Computed values

With rev-vdW-DF2//r2SCAN+rVV10, we obtain for the reaction Hf(CF3COO)* + 3 F* → Hf vacancy + HfF3(CF3COO)(g) at a top Hf atom (originally bonded to 6 F; already out on the surface, 6.3 Å from its lattice site) on fluorinated m-HfO2(-111), F areal density 18.3 × 10¹⁴ cm⁻² (rebuilt surface structure, A_cell = 1.31 nm²) (remark: not checked against measurements; the surface has many rebuilt forms, and lower ones may exist; the surface is metastable, as it has a lower form) a desorption energy of the volatile etch product of 2.46 eV.
Calculations on the reaction AlH2* + F* → Al vacancy + AlH2F(g) at a top Al atom (originally bonded to 6 F) on α-AlF3(01-12) at its sixfold site (1.92 nm² cell) with ωB97M-V//r2SCAN+rVV10 (remark: not checked against measurements) yield a desorption energy of the volatile etch product of 4.67 eV.
With HSE06-D3(BJ)//r2SCAN+rVV10, we obtain for the reaction Zr(OiPr)4* → Zr(OiPr)4(g) at the added Zr atom (originally bonded to 6 F) on β-ZrF4(100) bearing one additional ZrF4 unit (1.54 nm² surface cell) (remark: not checked against measurements; a state may be metastable) a desorption energy of the volatile etch product of 3.02 eV.